Calculated properties

Within sX-LDA, the (100) surface plane of cadmium tin selenide CdSn4Se5 in I4/m (t_film = 18.6 Å) is found to have an EA of 3.79 eV.
Within PBEsol, a (010) film of Al5P3As2 (about 8 Å thick ({110} on the underlying cubic axes), with Sb for the outermost As) is found to have an EA of 4.40 eV.